HISS gives an O vacancy near the SiO2/4H-SiC(1-100) interface (5.5 Å deep in the a-SiO2 layer measured from interface 1, bonded to 2 Si) (remark: one site in one model; the same calculation in HSE06 missed its lab check) a transition level above valence band of 4H-SiC (+2/0) of 0.89 eV. HISS predicts that the Si vacancy near the interface of an Al2O3 layer on 4H-SiC(0001) (Si-terminated (0001) 4H-SiC/Al2O3 interface 1, site 3.3 Å from it on the 4H-SiC side, bonded to 4 C) (remark: one site in one model; the defect moves or rebonds away from this site; the same calculation in HSE06 missed its lab check) has a transition level above valence band of 4H-SiC (+2/+1) of 1.58 eV and a transition level above valence band of 4H-SiC (+1/-1) of 2.24 eV.